According to HSE06, monoclinic Sr$_2$CaI$_6$ (space group #12) has a computed band gap of 4.55 eV.
According to r²SCAN, monoclinic U$_2$Np$_3$NbN$_6$ (space group #12) has a computed band gap of 0.00 eV.
At the HSE06 level, triclinic CsPu(SO$_4$)$_2$ (space group #2) shows a computed band gap of 3.79 eV.
According to HSE06, trirutile-type Li$_2$MoF$_6$ (space group #136) has a computed band gap of 2.19 eV.
At the r²SCAN level, monoclinic ScSi$_4$B$_{18}$C (space group #12) shows a computed band gap of 1.12 eV.
According to r2SCAN+rVV10, rhombohedral K$_2$PbNp$_3$S$_8$ (space group #160) has a computed band gap of 1.06 eV.
According to HSE06, orthorhombic ZrPdSi (space group #62) has a computed band gap of 0.00 eV.
According to HSE06, Co3Si2O5(OH)4 (space group P31m) has a computed band gap of 4.05 eV.
At the HSE06 level, monoclinic K$_2$Tl$_2$P$_2$S$_6$ (space group #12) shows a computed band gap of 3.20 eV.
According to HSE06, monoclinic Gd$_6$C$_3$Cl$_5$ (space group #12) has a computed band gap of 0.00 eV.
According to HSE06, orthorhombic HoSCl (space group #59) (remark: 4f levels left out) has a computed band gap of 3.82 eV.
At the HSE06 level, AuGeTeO6 (space group C2/c) shows a computed band gap of 2.05 eV.
At the HSE06 level, monoclinic CuTcCl$_6$ (space group #12) shows a computed band gap of 1.81 eV.
According to HSE06, Sr6As2PCl3 (space group C2/m) has a computed band gap of 2.05 eV.
According to HSE06, LiPaO3 (space group Pnma) has a computed band gap of 4.40 eV.
According to HSE06, BaPtAsO6 (space group P312) has a computed band gap of 0.94 eV.